CO2 in Pbcn
functional: HSE06+D3
relative total energy (Pa-3 phase taken as zero): 11.08 meV per atom